First-principles data

1. α-cristobalite SiO2(101) with 4.9 single silanols per nm², reaction O-SiHCl2* + NH3 → O-SiCl2(NH2)* + H2 (co-reactant's ligand exchange; following O-H* + SiHCl3 → O-SiHCl2* + HCl; the grafted Si is bonded to one O of the surface), 1.63 nm² cell: transition-state theory on HSE06-D3(BJ)//r2SCAN+rVV10 with a ωB97M-V cluster correction (remark: r2SCAN+rVV10 missed its lab check on barriers) log10 of the rate of crossing the barrier in s⁻¹ (from the gas at 1 Torr, per free site, 100 °C) -11.8, log10 of the rate of crossing the barrier in s⁻¹ (from the gas at 1 Torr, per free site, 200 °C) -9.1, log10 of the rate of crossing the barrier in s⁻¹ (from the gas at 1 Torr, per free site, 300 °C) -7.4, log10 of the rate of crossing the barrier in s⁻¹ (from the gas at 1 Torr, per free site, 400 °C) -6.1, log10 of the rate constant of crossing the barrier in s⁻¹ (from the adsorbed state, 100 °C) -8.4, log10 of the rate constant of crossing the barrier in s⁻¹ (from the adsorbed state, 200 °C) -4.1
2. (110)-oriented germanium in which every top surface atom carries one H atom, etch step (*Ge)(*GeH)2GeF + HF(g) → (*GeH)2GeF2 + *GeH (HF breaking the Ge-Ge back bond), simulation box with 1.36 nm² in-plane area: transition-state theory on HSE06-D3(BJ)//r2SCAN+rVV10 with a ωB97M-V cluster correction (remark: r2SCAN+rVV10 missed its lab check on barriers) log10 of the rate of crossing the barrier in s⁻¹ (from the gas at 1 Torr, per free site, 25 °C) -23.0, log10 of the rate of crossing the barrier in s⁻¹ (from the gas at 1 Torr, per free site, 250 °C) -11.7, log10 of the rate of crossing the barrier in s⁻¹ (from the gas at 1 Torr, per free site, 600 °C) -5.7, log10 of the rate constant of crossing the barrier in s⁻¹ (from the adsorbed state, 25 °C) -19.1, log10 of the rate constant of crossing the barrier in s⁻¹ (from the adsorbed state, 250 °C) -5.5, log10 of the rate constant of crossing the barrier in s⁻¹ (from the adsorbed state, 600 °C) 1.8
3. Si(100)-(2×1), with one H on each dimer atom, etch step (*Si)2(*SiH)SiBr + Br2(g) → (*Si)2SiBr2 + *SiHBr (Br2 breaking the Si-Si dimer bond), 1.18 nm² cell: transition-state theory on rev-vdW-DF2//r2SCAN+rVV10 (remark: r2SCAN+rVV10 missed its lab check on barriers; a lower path may exist; for an etchant aimed at that atom, though a free one may go elsewhere) log10 of the rate of crossing the barrier in s⁻¹ (from the gas at 1 Torr, per free site, 25 °C) 2.3, log10 of the rate of crossing the barrier in s⁻¹ (from the gas at 1 Torr, per free site, 250 °C) 2.2, log10 of the rate of crossing the barrier in s⁻¹ (from the gas at 1 Torr, per free site, 600 °C) 2.3, log10 of the rate constant of crossing the barrier in s⁻¹ (from the adsorbed state, 25 °C) 6.2, log10 of the rate constant of crossing the barrier in s⁻¹ (from the adsorbed state, 250 °C) 8.8, log10 of the rate constant of crossing the barrier in s⁻¹ (from the adsorbed state, 600 °C) 10.2